| Compound | Symmetry | System | Theory | Remark | CBM effective mass [m_e] |
|---|---|---|---|---|---|
| CdIn$_2$SnP$_4$ | I$\bar{4}$2m | - | r²SCAN | - | 0.07 |
| Mg2Ge2P3Sb | C2 | - | HSE | - | 0.24 |
| Mg$_8$SiGe$_3$O$_{16}$ | Pm | - | r²SCAN | - | 0.42 |
| MgCd4S5 | I-4m2 | - | r²SCAN | - | 0.19 |
| SbAt3 | R-3 | sheet, 2 layers | HSE03 | - | 0.23 |
| Ti$_3$Fe$_2$Ru$_4$Si$_3$ | Imm2 | - | r²SCAN | doubtful | 0.47 |
| Cs$_3$RbCd$_4$O$_2$Se$_4$ | P1 | - | r²SCAN | - | 0.24 |
| KNaTl$_2$O$_2$ | Cm | - | WC | - | 0.40 |
| BiInSb2Se6 | Cm | sheet, 2 layers | HSEsol | - | 0.15 |
| Bi$_2$Te$_3$ | R3m | sheet, 2 layers | LDA | - | 0.07 |
| NaAgF$_2$ | C2/m | - | r²SCAN+D4 | - | 0.98 |
| NaCuC$_2$ | P4/mmm | - | HISS | - | 0.39 |